Relaxed structures from a DFT study of Sb on Te's site in Mg3CdTe4 (P-43m)

They can include metastable forms and reference structures, such as a clean host or a free molecule. Learned potentials proposed many of the starting structures, and made any amorphous part.

A periodic cell (12 Cd, 36 Mg, 1 Sb and 47 Te atoms, charge +1), relaxed in r2SCAN+rVV10:
96
Lattice="6.4584 12.9167 6.4584 6.4584 6.4584 -12.9167 -6.4584 12.9167 -6.4584" pbc="T T T"
Sb 1.839 21.626 -17.107
Mg 0.055 16.114 -16.11
Mg 3.288 19.474 -15.975
Te 1.801 23.757 -14.985
Te 4.791 14.566 -14.545
Te 1.657 17.734 -14.531
Mg 3.353 22.461 -12.988
Mg 3.234 16.149 -12.871
Cd 0.007 19.323 -12.891
Te 4.657 11.419 -11.381
Te 4.833 24.165 -11.365
Te 1.548 14.614 -11.274
Te -1.681 17.734 -11.275
Te 4.931 17.702 -11.302
Te 1.7 20.962 -11.332
Mg 5.859 9.563 -9.806
Mg 6.46 22.578 -9.754
Mg -0.013 9.698 -9.685
Mg -3.206 12.974 -9.657
Mg 3.114 12.974 -9.699
Mg 6.573 16.131 -9.711
Mg 3.315 19.333 -9.74
Mg 0.096 22.546 -9.708
Mg 3.262 25.775 -9.734
Mg -0.076 16.166 -9.629
Te 4.895 14.494 -8.184
Te 1.742 17.684 -8.153
Te 1.613 11.289 -8.079
Te 8.163 17.738 -8.083
Te 4.849 21.002 -8.124
Te 11.288 21.101 -8.073
Te 1.68 24.177 -8.11
Te 8.022 24.224 -8.145
Te 4.788 27.469 -8.136
Te 4.644 7.961 -7.982
Te -1.696 14.596 -7.983
Cd 12.586 19.099 -6.704
Cd 6.409 12.776 -6.594
Mg 3.315 16.092 -6.492
Mg 9.712 16.079 -6.484
Cd 0.225 19.421 -6.532
Cd 6.476 19.37 -6.494
Mg 3.308 22.63 -6.471
Mg 9.57 22.652 -6.487
Cd 6.43 25.869 -6.473
Mg 3.119 9.65 -6.413
Mg -3.184 9.685 -6.387
Cd -0.006 12.925 -6.441
Mg -3.166 16.322 -6.321
Te 8.104 14.381 -4.976
Te 4.896 11.166 -4.897
Te 1.735 14.495 -4.86
Te 4.882 17.702 -4.86
Te -1.351 17.805 -4.858
Te 1.556 8.064 -4.785
Te -1.675 11.364 -4.77
Te 11.248 17.687 -4.752
Te 1.764 21.041 -4.811
Te 8.072 21.011 -4.827
Te 4.833 24.243 -4.797
Mg 3.309 12.838 -3.283
Mg 6.476 16.008 -3.335
Mg -3.078 19.31 -3.334
Mg 0.075 3.261 -3.233
Mg -3.216 6.444 -3.23
Mg 3.226 6.48 -3.218
Mg -0.044 9.715 -3.212
Mg 0.148 16.113 -3.24
Mg 3.311 19.346 -3.238
Mg 9.562 19.315 -3.213
Mg 0.07 22.575 -3.23
Te 4.921 8.053 -1.661
Te 1.755 11.181 -1.669
Te 4.857 14.484 -1.671
Te 8.016 17.633 -1.668
Te -1.591 20.973 -1.657
Te 1.663 4.847 -1.603
Te -1.366 14.486 -1.572
Te 1.734 17.728 -1.629
Te 4.833 21.025 -1.619
Te 1.682 24.213 -1.585
Cd 0.014 6.504 -0.027
Mg 3.34 9.623 0.001
Cd 0.218 12.814 0.032
Cd 6.493 12.879 -0.014
Mg 3.311 16.111 -0.015
Mg 9.672 16.131 -0.009
Cd 0.064 19.345 -0.026
Cd 6.449 19.338 -0.024
Te 1.717 8.041 1.629
Te 8.096 14.533 1.635
Te 1.649 20.997 1.636
Te 4.883 11.259 1.656
Te 1.734 14.544 1.657
Te 4.844 17.722 1.653
Mg 3.297 12.912 3.237

A periodic cell (12 Cd, 36 Mg and 48 Te atoms), relaxed in r2SCAN+rVV10:
96
Lattice="6.4584 12.9167 6.4584 6.4584 6.4584 -12.9167 -6.4584 12.9167 -6.4584" pbc="T T T"
Te 1.638 21.011 -17.733
Mg 3.227 19.365 -16.146
Te 4.814 14.554 -14.558
Te 1.624 17.741 -14.551
Cd 6.455 6.466 -12.913
Cd -0.012 12.932 -12.921
Cd 6.452 12.93 -12.914
Mg 3.226 16.153 -12.918
Cd -0.013 19.379 -12.917
Mg 3.245 22.588 -12.933
Te 4.82 11.277 -11.287
Te 1.631 14.556 -11.285
Te -1.646 17.738 -11.288
Te 4.842 17.731 -11.294
Te 1.651 20.996 -11.297
Te 4.837 24.184 -11.3
Mg -0.009 9.696 -9.687
Mg 6.449 9.683 -9.687
Mg -3.231 12.918 -9.684
Mg 3.219 12.907 -9.695
Mg 6.474 16.135 -9.697
Mg -0.004 16.15 -9.697
Mg 3.244 19.36 -9.702
Mg 0.018 22.592 -9.705
Mg 6.469 22.593 -9.699
Mg 3.238 25.814 -9.707
Mg 6.457 29.062 -9.693
Te 4.809 8.085 -8.104
Te 1.62 11.288 -8.09
Te 8.107 11.269 -8.105
Te 4.834 14.537 -8.113
Te -1.639 14.558 -8.099
Te 1.645 17.733 -8.106
Te 8.1 17.733 -8.097
Te 4.827 21.003 -8.108
Te 11.275 21.011 -8.096
Te 1.644 24.191 -8.104
Te 8.082 24.203 -8.096
Te 4.811 27.471 -8.109
Mg -3.226 9.692 -6.455
Mg 3.22 9.682 -6.47
Cd -0.011 12.927 -6.457
Cd 6.474 12.904 -6.478
Mg -3.229 16.147 -6.455
Mg 3.242 16.135 -6.479
Mg 9.698 16.132 -6.473
Cd 0.016 19.373 -6.465
Cd 6.464 19.373 -6.471
Mg 3.243 22.602 -6.468
Mg 9.672 22.604 -6.464
Te 1.637 8.086 -4.823
Te -1.63 11.279 -4.821
Te 4.84 11.264 -4.845
Te 1.661 14.538 -4.833
Te 8.103 14.536 -4.84
Te -1.606 17.726 -4.832
Te 4.831 17.731 -4.842
Te 11.278 17.733 -4.83
Te 1.653 21.006 -4.83
Te 8.082 21.012 -4.823
Te 4.82 24.205 -4.828
Mg 0.001 3.228 -3.223
Mg 3.226 6.453 -3.223
Mg 0.004 9.677 -3.231
Mg 3.247 12.888 -3.24
Mg 0.037 16.133 -3.237
Mg 6.462 16.131 -3.247
Mg -3.208 19.354 -3.241
Mg 3.245 19.366 -3.239
Mg 9.669 19.36 -3.239
Mg 0.02 22.599 -3.234
Te -1.617 14.542 -1.652
Te -1.624 21.001 -1.651
Te 1.629 4.823 -1.626
Te 4.838 8.087 -1.649
Te 1.65 11.266 -1.64
Te 4.831 14.536 -1.649
Te 1.654 17.733 -1.636
Te 8.077 17.732 -1.639
Te 4.817 21.013 -1.639
Te 1.635 24.202 -1.63
Mg 3.248 9.674 -0.006
Cd 0.019 12.914 -0.012
Cd 6.473 12.913 -0.009
Mg 3.244 16.13 -0.006
Mg 9.679 16.142 -0.007
Cd 0.014 19.374 -0.007
Cd 6.449 19.379 0.001
Te 1.655 8.082 1.634
Te 4.843 11.271 1.627
Te 1.655 14.539 1.634
Te 8.095 14.551 1.636
Te 4.825 17.733 1.634
Te 1.642 21.009 1.636
Mg 3.247 12.898 3.224
Mg 3.229 19.366 3.225

A periodic cell (12 Cd, 36 Mg, 1 Sb and 47 Te atoms, charge +3), relaxed in r2SCAN+rVV10:
96
Lattice="6.4584 12.9167 6.4584 6.4584 6.4584 -12.9167 -6.4584 12.9167 -6.4584" pbc="T T T"
Sb 2.261 22.117 -16.857
Mg 0.052 16.137 -16.13
Mg 3.427 19.555 -15.893
Te 1.638 17.863 -14.617
Te 1.75 23.836 -14.581
Te 5.1 20.923 -14.232
Cd 6.398 13.11 -12.971
Mg 3.224 16.228 -12.994
Cd 0.01 19.402 -12.919
Mg 3.385 22.421 -12.692
Te 4.61 11.52 -11.46
Te 1.561 14.661 -11.407
Te -1.71 17.819 -11.334
Te 8.115 14.496 -11.243
Te 4.862 17.639 -11.246
Te 1.63 20.919 -11.193
Te 4.845 24.226 -11.239
Mg -0.105 16.149 -9.815
Mg 5.979 10.09 -9.675
Mg 3.053 13.05 -9.747
Mg 3.267 19.254 -9.666
Mg 0.009 22.564 -9.661
Mg 6.439 22.567 -9.68
Mg 9.641 12.892 -9.622
Mg 6.523 16.127 -9.637
Mg 9.742 19.388 -9.63
Mg 3.229 25.783 -9.62
Te 4.853 8.083 -8.202
Te -1.645 14.491 -8.164
Te 1.592 11.333 -8.149
Te 4.79 14.54 -8.14
Te 1.598 17.595 -8.119
Te 8.135 17.741 -8.066
Te 4.796 20.961 -8.106
Te 1.608 24.155 -8.068
Te 8.049 24.211 -8.139
Te 4.801 27.51 -8.123
Mg -2.978 16.575 -7.107
Cd 0.334 19.664 -6.827
Mg 3.18 9.668 -6.604
Mg 9.677 16.089 -6.472
Cd 6.457 19.372 -6.474
Mg 3.249 22.585 -6.465
Mg 9.573 22.616 -6.489
Cd 6.427 25.848 -6.519
Mg -3.215 9.7 -6.402
Cd 0.025 12.926 -6.436
Mg 3.249 16.128 -6.415
Cd 6.126 13.13 -6.179
Te 1.536 8.207 -4.935
Te 4.821 24.208 -4.869
Te 4.784 11.137 -4.846
Te -1.73 11.453 -4.811
Te 1.693 14.491 -4.808
Te 8.119 14.479 -4.826
Te 4.857 17.715 -4.837
Te 11.248 17.682 -4.786
Te 1.66 20.963 -4.799
Te 8.055 21.024 -4.834
Te -1.937 17.283 -4.642
Mg 3.114 6.57 -3.391
Mg -0.056 9.799 -3.286
Mg 9.622 19.38 -3.275
Mg -0.013 22.556 -3.254
Mg 6.418 22.621 -3.253
Mg 3.186 25.824 -3.336
Mg 3.248 12.819 -3.201
Mg 6.471 16.119 -3.233
Mg 3.289 19.324 -3.217
Mg 0.124 15.954 -3.077
Te 1.467 4.992 -1.789
Te 4.74 8.057 -1.656
Te -1.687 8.179 -1.739
Te 4.821 14.514 -1.675
Te 8.059 17.764 -1.664
Te 1.676 24.149 -1.683
Te 1.68 11.184 -1.609
Te 1.634 17.749 -1.647
Te -1.634 20.95 -1.646
Te 4.783 21.057 -1.65
Mg 9.658 16.177 -0.05
Cd 6.44 12.911 -0.016
Mg 3.225 16.115 -0.044
Cd 0.026 19.362 0.022
Cd 6.401 19.389 -0.046
Mg 3.264 9.668 0.079
Cd 0.244 12.744 0.232
Te 8.082 14.566 1.579
Te 4.785 17.745 1.572
Te 1.639 21.015 1.632
Te 4.846 11.29 1.671
Te 1.735 14.571 1.726
Mg 6.426 16.146 3.108
Mg 3.216 19.353 3.201
Te 4.862 14.64 4.862
Cd 6.094 12.516 6.089

A periodic cell (12 Cd, 36 Mg, 1 Sb and 47 Te atoms, net moment 1 μB), relaxed in r2SCAN+rVV10 with forces of up to 0.11 eV/Å left:
96
Lattice="6.4584 12.9167 6.4584 6.4584 6.4584 -12.9167 -6.4584 12.9167 -6.4584" pbc="T T T"
Cd -0.026 19.327 -19.174
Te 1.653 17.757 -14.598
Te 4.827 27.479 -14.528
Cd 0.015 19.385 -12.96
Mg 3.217 22.587 -12.967
Cd 0 12.902 -12.903
Mg -3.229 16.135 -12.901
Mg 3.234 16.164 -12.939
Cd 6.459 25.822 -12.91
Te 4.748 11.365 -11.355
Te 1.618 14.588 -11.298
Te -1.615 17.756 -11.31
Te 4.828 17.752 -11.298
Te 1.637 21.009 -11.301
Te 8.097 20.999 -11.274
Te 4.807 24.173 -11.31
Te 8.099 27.452 -11.27
Mg 6.364 9.767 -9.802
Mg -0.001 9.686 -9.68
Mg 9.687 12.939 -9.667
Mg 3.206 12.96 -9.701
Mg 0 16.172 -9.688
Mg 6.46 16.162 -9.699
Mg 3.233 19.383 -9.701
Mg 9.703 19.378 -9.665
Mg 0.012 22.606 -9.699
Mg 6.446 22.594 -9.703
Mg 3.23 25.812 -9.695
Mg 6.46 29.026 -9.659
Mg -3.236 12.923 -9.634
Te 4.836 8.11 -8.13
Te 1.657 11.285 -8.114
Te 8.066 11.265 -8.141
Te -1.624 14.581 -8.07
Te 4.829 14.561 -8.108
Te 8.091 17.741 -8.087
Te 1.647 17.753 -8.091
Te 4.816 21.014 -8.09
Te 1.636 24.195 -8.085
Te 8.075 24.186 -8.106
Te 4.811 27.439 -8.077
Te 11.311 20.968 -8.035
Mg 3.24 9.684 -6.47
Cd 0.035 12.93 -6.481
Cd 6.455 12.902 -6.483
Mg 9.654 16.121 -6.451
Mg 3.242 16.151 -6.462
Cd 0.049 19.428 -6.46
Cd 6.453 19.375 -6.459
Mg 9.671 22.585 -6.48
Cd -0.004 6.439 -6.43
Mg -3.114 16.235 -6.37
Mg 3.243 22.62 -6.445
Te -1.554 11.214 -4.887
Te 1.669 8.068 -4.827
Te 4.828 11.277 -4.833
Te 8.075 14.519 -4.822
Sb -4.806 14.59 -4.825
Te 1.658 14.551 -4.825
Te 4.83 17.736 -4.82
Te 11.211 17.662 -4.756
Te -1.541 17.825 -4.766
Te 1.664 21.043 -4.788
Te 8.086 21.007 -4.818
Te 4.816 24.212 -4.788
Mg -3.161 12.841 -3.358
Mg 0.021 3.2 -3.167
Mg -3.222 6.441 -3.221
Mg 3.258 6.448 -3.222
Mg 0.045 9.666 -3.235
Mg 3.247 12.912 -3.229
Mg 0.033 16.136 -3.212
Mg 6.456 16.131 -3.226
Mg 3.236 19.361 -3.22
Mg 9.659 19.371 -3.202
Mg 0.008 22.625 -3.195
Te -1.63 8.106 -1.658
Te -1.649 14.526 -1.688
Te 1.677 4.814 -1.601
Te 4.835 8.108 -1.635
Te 1.646 11.285 -1.638
Te 4.83 14.543 -1.622
Te 1.656 17.727 -1.607
Te 8.077 17.722 -1.613
Te 4.836 20.986 -1.633
Te 1.617 24.223 -1.569
Cd 0.025 6.486 -0.025
Mg 3.244 9.702 0.007
Cd -0.003 12.933 -0.024
Cd 6.473 12.918 0.018
Mg 3.25 16.134 0.029
Mg 3.227 22.573 -0.013
Te 1.646 8.107 1.637
Te 4.835 11.286 1.65
Te 8.104 14.546 1.662
Te 4.847 17.709 1.681

A periodic cell (12 Cd, 36 Mg, 1 Sb and 47 Te atoms, charge +2, net moment 1 μB), relaxed in r2SCAN+rVV10:
96
Lattice="6.4584 12.9167 6.4584 6.4584 6.4584 -12.9167 -6.4584 12.9167 -6.4584" pbc="T T T"
Mg 3.225 12.911 -16.122
Mg 0.043 16.146 -16.11
Te 4.801 14.597 -14.571
Te 1.653 17.834 -14.593
Te 4.811 27.437 -14.532
Te 4.911 20.958 -14.261
Mg 3.214 16.201 -12.951
Mg 3.169 9.715 -12.868
Cd -0.014 12.937 -12.92
Cd 6.405 13.022 -12.887
Cd 0.022 19.419 -12.913
Cd 6.443 25.823 -12.864
Mg 3.231 22.581 -12.754
Cd 6.565 19.275 -12.719
Te 4.761 11.375 -11.306
Te 1.632 14.593 -11.324
Te -1.637 17.774 -11.306
Te 8.087 27.463 -11.257
Te 8.098 14.533 -11.225
Te 4.819 17.668 -11.213
Te 1.606 20.979 -11.18
Te 8.13 21.042 -11.202
Te 4.83 24.218 -11.203
Mg -0.026 16.14 -9.758
Mg 3.209 6.505 -9.665
Mg 3.18 12.982 -9.679
Mg 3.239 19.32 -9.657
Mg 6.377 9.97 -9.612
Mg 6.464 16.119 -9.609
Mg 9.682 19.393 -9.635
Mg 6.443 22.597 -9.629
Mg 3.22 25.829 -9.62
Mg 9.551 12.907 -9.534
Te 4.894 8.126 -8.152
Te -1.585 14.458 -8.158
Te 1.633 11.291 -8.119
Te 1.621 17.641 -8.07
Te 8.111 17.734 -8.053
Te 4.795 20.982 -8.069
Te 11.278 21.096 -8.068
Te 1.606 24.184 -8.05
Te 8.081 24.21 -8.073
Te 4.822 27.5 -8.083
Te 4.8 14.543 -8.044
Te 8.051 11.307 -7.86
Mg -3.146 16.32 -6.986
Cd 12.563 19.027 -6.797
Cd 0.301 19.682 -6.788
Mg 3.224 3.253 -6.467
Mg 3.252 9.699 -6.516
Mg -3.219 9.66 -6.399
Cd 0.058 12.885 -6.421
Mg 3.248 16.127 -6.377
Mg 9.66 16.103 -6.425
Cd 6.454 19.37 -6.449
Mg 3.229 22.599 -6.442
Cd 6.366 12.985 -6.297
Te 1.628 8.145 -4.883
Te -1.603 11.28 -4.816
Te 4.763 11.258 -4.777
Te 1.629 14.533 -4.776
Te 4.838 17.74 -4.795
Te 11.26 17.718 -4.765
Te 1.632 20.996 -4.764
Te 8.067 21.012 -4.806
Te 4.823 24.194 -4.841
Te 8.093 14.563 -4.742
Te -2.108 17.238 -4.556
Sb -4.168 15.245 -4.341
Mg 3.196 6.496 -3.327
Mg 3.209 25.823 -3.302
Mg 0.031 9.692 -3.213
Mg 6.425 9.708 -3.199
Mg 3.212 12.898 -3.161
Mg 6.454 16.165 -3.173
Mg 3.243 19.329 -3.193
Mg -0.035 22.586 -3.208
Mg 6.435 22.611 -3.222
Mg -2.984 12.934 -3.099
Mg 0.01 15.974 -3.066
Te 1.495 4.954 -1.75
Te 4.734 8.098 -1.623
Te 1.644 11.252 -1.568
Te 4.803 14.56 -1.613
Te 1.576 17.747 -1.637
Te 8.093 17.779 -1.616
Te 4.79 21.029 -1.64
Te 1.682 24.17 -1.639
Cd 6.434 12.924 0.006
Mg 3.19 16.154 -0.006
Cd 6.433 19.404 -0.007
Mg 3.23 9.705 0.095
Te 8.088 14.567 1.615
Te 4.779 17.768 1.598
Te 4.83 11.309 1.692
Mg 6.42 16.16 3.133

A periodic cell (6 Cd, 18 Mg, 1 Sb and 23 Te atoms, charge +1), relaxed in r2SCAN+rVV10 with forces of up to 0.13 eV/Å left:
48
Lattice="6.4584 -6.4584 6.4584 6.4584 -6.4584 -6.4584 6.4584 12.9167 0" pbc="T T T"
Te 8.204 1.573 -4.778
Te 11.269 4.838 -4.769
Sb 8.751 -4.172 -4.663
Te 10.884 -2.027 -4.663
Mg 9.849 -6.297 -3.159
Mg 12.962 3.236 -3.218
Mg 9.687 6.539 -3.194
Mg 12.879 -3.282 -3.083
Mg 6.622 -3.1 -3.138
Mg 9.65 -0.042 -3.064
Te 4.952 1.536 -1.811
Te 8.135 -8.013 -1.71
Te 4.903 -4.79 -1.657
Te 14.558 -1.626 -1.611
Te 11.322 1.648 -1.626
Te 8.112 4.8 -1.649
Te 8.132 11.239 -1.638
Te 11.386 -4.848 -1.382
Te 8.08 -1.55 -1.38
Mg 3.142 3.155 -0.624
Cd 6.398 6.39 -0.127
Mg 9.649 -9.641 -0.024
Mg 16.125 -3.23 0.036
Cd 12.926 0.008 0.015
Mg 9.709 3.228 0.004
Cd 12.922 6.43 -0.022
Mg 9.661 9.578 0.013
Mg 9.701 -3.231 0.108
Cd 6.357 0.047 0.146
Cd 12.994 -6.553 0.158
Te 4.697 -1.651 1.637
Te 14.566 1.649 1.618
Te 8.029 1.749 1.636
Te 11.3 4.814 1.643
Te 7.972 7.98 1.602
Te 11.309 -8.201 1.66
Te 8.076 -4.873 1.659
Te 11.31 -1.594 1.678
Mg 6.42 -3.218 3.12
Mg 12.992 -3.235 3.14
Mg 9.657 0.089 3.125
Mg 9.71 -6.518 3.158
Mg 12.922 3.191 3.221
Mg 9.651 6.429 3.188
Te 7.983 -1.503 4.631
Te 11.23 1.633 4.832
Te 11.224 8.145 4.755
Cd 12.551 6.134 6.078

A periodic cell (6 Cd, 18 Mg, 1 Sb and 23 Te atoms, charge +1), relaxed in r2SCAN+rVV10:
48
Lattice="6.4584 -6.4584 6.4584 6.4584 -6.4584 -6.4584 6.4584 12.9167 0" pbc="T T T"
Te 11.192 -1.734 -4.859
Te 8.149 1.704 -4.825
Te 11.899 5.43 -4.637
Sb 7.513 -5.389 -4.53
Mg 9.691 -0.014 -3.253
Mg 9.621 -6.595 -3.097
Mg 6.303 -3.283 -3.103
Mg 13.007 3.33 -3.091
Mg 9.795 6.54 -3.087
Te 8.1 -1.674 -1.69
Te 14.489 -1.602 -1.705
Te 4.863 1.589 -1.697
Te 11.269 1.661 -1.684
Te 11.234 -4.835 -1.64
Te 8.133 4.819 -1.645
Te 14.616 4.742 -1.372
Te 11.206 8.154 -1.372
Mg 16.016 -3.332 -0.253
Mg 3.266 3.238 -0.217
Cd 12.94 -6.379 -0.007
Mg 9.674 -3.222 -0.002
Cd 6.5 -0.03 -0.042
Cd 12.885 0.029 -0.026
Mg 9.675 3.195 -0.002
Cd 6.432 6.37 -0.001
Mg 9.795 -9.779 0.145
Cd 6.465 -6.457 0.092
Mg 9.563 9.755 0.146
Te 11.392 -8.079 1.624
Te 11.277 -1.62 1.61
Te 4.784 -1.538 1.615
Te 8.078 1.611 1.627
Te 11.256 4.777 1.637
Te 8.105 -4.786 1.668
Te 14.603 1.515 1.658
Te 7.94 8.098 1.657
Mg 9.744 -6.474 3.122
Mg 6.409 -3.156 3.129
Mg 12.928 3.159 3.13
Mg 9.624 6.448 3.114
Mg 12.921 -3.173 3.21
Mg 9.676 -0.017 3.212
Mg 6.414 3.171 3.204
Te 14.65 4.719 4.641
Te 11.167 8.179 4.638
Te 8.034 -1.626 4.804
Te 11.323 1.597 4.797
Cd 6.768 -6.147 5.818

A periodic cell (6 Cd, 18 Mg, 1 Sb and 23 Te atoms, charge +3), relaxed in r2SCAN+rVV10 with forces of up to 0.21 eV/Å left:
48
Lattice="6.4584 -6.4584 6.4584 6.4584 -6.4584 -6.4584 6.4584 12.9167 0" pbc="T T T"
Te 8.228 1.538 -4.652
Te 11.249 4.827 -4.744
Sb 9.069 -3.774 -4.274
Mg 9.58 6.475 -3.266
Mg 9.906 -0.066 -3.226
Mg 12.911 3.249 -3.189
Mg 9.944 -6.324 -2.991
Mg 5.765 -2.936 -2.858
Te 8.281 -2.126 -2.041
Te 11.197 -11.19 -1.692
Te 8.085 -7.956 -1.73
Te 4.694 1.601 -1.725
Te 8.067 4.74 -1.692
Te 14.676 -1.644 -1.579
Te 11.359 1.581 -1.605
Te 11.098 7.983 -1.49
Te 11.599 -4.871 -1.385
Mg 3.246 3.579 -0.483
Cd 6.612 6.603 -0.294
Mg 9.746 3.239 -0.088
Mg 16 3.266 -0.066
Mg 9.806 -3.381 0.049
Cd 12.981 -0.061 0.005
Cd 12.905 6.395 0.031
Mg 16.133 -3.278 0.11
Mg 9.476 9.621 0.073
Cd 13.102 -6.558 0.253
Cd 6.037 0.361 0.339
Te 8.181 1.589 1.502
Te 11.132 -8.051 1.573
Te 7.997 -4.775 1.583
Te 11.318 -1.686 1.6
Te 4.644 -1.624 1.619
Te 14.514 1.654 1.608
Te 11.257 4.788 1.625
Te 4.899 4.454 1.716
Te 7.945 7.99 1.696
Mg 6.372 -3.203 3.137
Mg 9.731 -0.034 3.108
Mg 9.486 -6.454 3.155
Mg 12.904 -3.304 3.188
Mg 12.843 3.159 3.2
Mg 9.69 6.436 3.189
Mg 6.753 3.052 3.388
Te 7.921 -1.467 4.616
Te 11.17 1.607 4.82
Te 14.484 4.775 4.801
Cd 12.435 6.108 6.06

A periodic cell (12 Cd, 36 Mg, 1 Sb and 47 Te atoms, charge +3), relaxed in r2SCAN+rVV10:
96
Lattice="6.4584 12.9167 6.4584 6.4584 6.4584 -12.9167 -6.4584 12.9167 -6.4584" pbc="T T T"
Mg 0.031 16.165 -16.112
Mg 3.251 25.847 -16.122
Mg 3.451 19.579 -15.908
Te 1.775 23.81 -14.73
Te 4.699 14.662 -14.598
Te 1.62 17.917 -14.626
Te 4.815 27.436 -14.522
Te 5.125 20.936 -14.24
Cd 6.374 13.14 -12.96
Mg 3.146 16.27 -12.952
Cd -0.012 19.396 -12.879
Cd 6.473 25.822 -12.88
Mg 3.374 22.431 -12.74
Te 4.644 11.48 -11.435
Te 1.504 14.683 -11.349
Te -1.721 17.806 -11.307
Te 8.066 27.484 -11.261
Te 8.119 14.515 -11.247
Te 4.841 17.661 -11.238
Te 1.629 20.95 -11.207
Te 8.187 21.029 -11.161
Te 4.818 24.224 -11.246
Mg 3.055 13.05 -9.77
Mg -0.173 16.15 -9.713
Mg 3.259 19.291 -9.661
Mg 0.027 22.593 -9.652
Mg 6.422 22.578 -9.669
Mg 9.636 25.83 -9.681
Mg 6.523 16.148 -9.647
Mg 9.736 19.401 -9.614
Mg 3.224 25.8 -9.618
Mg 5.845 10.124 -9.474
Te 4.799 14.538 -8.156
Te 4.76 8.055 -8.117
Te 1.565 11.367 -8.148
Te 1.61 17.607 -8.123
Te 8.113 17.761 -8.055
Te 4.772 20.992 -8.082
Te 8.013 24.225 -8.104
Te 4.786 27.525 -8.111
Te -1.765 14.566 -8.033
Te 11.301 21.112 -8.031
Te 1.605 24.187 -8.047
Mg -3.245 16.557 -6.885
Cd 12.537 18.988 -6.802
Cd 0.287 19.613 -6.796
Mg 3.098 9.689 -6.556
Mg 9.649 16.115 -6.452
Cd 6.425 19.383 -6.467
Mg 9.549 22.624 -6.469
Cd 6.39 25.865 -6.482
Mg -3.239 9.695 -6.387
Cd -0.021 12.957 -6.435
Mg 3.254 16.127 -6.429
Mg 3.217 22.603 -6.429
Cd 6.112 13.149 -6.172
Te 1.493 8.203 -4.892
Te 4.788 11.141 -4.855
Te -1.735 11.438 -4.802
Te 1.701 14.48 -4.822
Te 8.096 14.493 -4.812
Te 4.842 17.715 -4.828
Te 11.223 17.704 -4.764
Te 1.621 20.954 -4.789
Te 8.02 21.039 -4.82
Te 4.771 24.242 -4.824
Te -1.75 17.381 -4.643
Sb -4.034 15.695 -4.085
Mg 3.138 6.599 -3.374
Mg 9.572 19.384 -3.262
Mg 3.159 25.872 -3.269
Mg -0.101 9.788 -3.244
Mg 3.245 12.814 -3.197
Mg 6.45 16.126 -3.212
Mg 3.276 19.338 -3.214
Mg -0.024 22.565 -3.235
Mg 6.389 22.642 -3.241
Mg 0.189 15.963 -3.062
Te 1.432 5.067 -1.807
Te 4.761 8.088 -1.651
Te 4.801 14.516 -1.656
Te 1.655 24.156 -1.658
Te 1.666 11.187 -1.605
Te 1.658 17.767 -1.61
Te 8.031 17.763 -1.636
Te 4.766 21.064 -1.637
Cd 6.429 12.931 0.013
Mg 3.222 16.114 -0.011
Mg 9.639 16.178 -0.025
Cd 6.373 19.393 -0.028
Mg 3.268 9.686 0.074
Cd 0.24 12.751 0.242
Te 8.054 14.591 1.615
Te 4.751 17.768 1.603
Te 4.837 11.299 1.686
Mg 6.395 16.182 3.137

A periodic cell (12 Cd, 36 Mg, 1 Sb and 47 Te atoms, charge +3), relaxed in r2SCAN+rVV10:
96
Lattice="6.4584 12.9167 6.4584 6.4584 6.4584 -12.9167 -6.4584 12.9167 -6.4584" pbc="T T T"
Mg 0.023 16.188 -16.123
Te 1.8 23.773 -14.866
Te 4.698 14.657 -14.585
Te 1.622 17.933 -14.634
Te 4.79 27.43 -14.543
Cd 6.377 13.119 -12.959
Mg 3.146 16.278 -12.957
Cd -0.008 19.391 -12.872
Cd 6.467 25.842 -12.881
Mg 3.353 22.454 -12.792
Cd 6.666 19.234 -12.68
Te 4.657 11.453 -11.428
Te 1.508 14.677 -11.364
Te 8.106 14.542 -11.264
Te -1.722 17.797 -11.314
Te 4.789 24.239 -11.275
Te 8.06 27.508 -11.268
Te 4.827 17.681 -11.236
Te 1.62 20.987 -11.232
Te 8.158 21.057 -11.184
Mg 3.054 13.036 -9.789
Mg -0.158 16.145 -9.725
Mg 3.237 19.326 -9.681
Mg 0.01 22.615 -9.668
Mg 6.406 22.608 -9.689
Mg 9.625 25.848 -9.681
Mg 6.51 16.165 -9.647
Mg 9.723 19.416 -9.632
Mg 3.217 25.809 -9.619
Mg 5.785 10.122 -9.404
Te 1.562 11.374 -8.154
Te 4.777 14.55 -8.173
Te 4.716 8.041 -8.075
Te -1.763 14.565 -8.056
Te 1.592 17.639 -8.142
Te 8.111 17.775 -8.068
Te 4.764 21.011 -8.099
Te 11.282 21.129 -8.051
Te 1.59 24.198 -8.058
Te 8.005 24.237 -8.111
Te 4.786 27.539 -8.121
Mg -3.248 16.566 -6.93
Cd 12.518 19.008 -6.813
Cd 0.229 19.608 -6.785
Mg 3.077 9.712 -6.537
Mg 9.647 16.121 -6.469
Mg 3.222 16.15 -6.458
Cd 6.416 19.399 -6.486
Mg 9.533 22.626 -6.472
Cd 6.374 25.867 -6.491
Mg -3.252 9.714 -6.405
Cd -0.024 12.962 -6.438
Mg 3.193 22.599 -6.444
Cd 6.076 13.255 -6.122
Te 1.479 8.219 -4.883
Te 4.784 11.173 -4.869
Te 4.824 17.73 -4.857
Te -1.726 11.424 -4.812
Te 1.693 14.505 -4.833
Te 8.101 14.543 -4.786
Te 11.206 17.718 -4.771
Te 1.597 20.959 -4.801
Te 7.997 21.048 -4.822
Te 4.757 24.239 -4.841
Te -1.675 17.427 -4.716
Sb -3.943 15.686 -4.206
Mg 3.135 6.598 -3.402
Mg -3.188 19.397 -3.288
Mg 9.555 19.397 -3.264
Mg 3.154 25.874 -3.285
Mg -0.105 9.79 -3.221
Mg 3.221 12.836 -3.214
Mg 6.425 16.163 -3.208
Mg 3.267 19.35 -3.233
Mg -0.044 22.571 -3.237
Mg 6.376 22.659 -3.24
Mg 0.192 15.999 -3.068
Mg -2.995 13.114 -3.019
Te 1.424 5.078 -1.839
Te 4.742 8.106 -1.676
Te 4.78 14.534 -1.669
Te 1.639 24.172 -1.667
Te 1.651 11.224 -1.61
Te 1.659 17.792 -1.609
Te 8.015 17.782 -1.632
Te 4.753 21.078 -1.649
Te -1.345 14.499 -1.353
Cd 6.405 12.941 -0.011
Mg 3.218 16.137 -0.01
Mg 9.627 16.183 -0.038
Cd 6.36 19.417 -0.025
Mg 3.255 9.706 0.051
Te 8.044 14.589 1.594
Te 4.742 17.789 1.606
Te 4.822 11.309 1.675
Mg 6.393 16.182 3.118
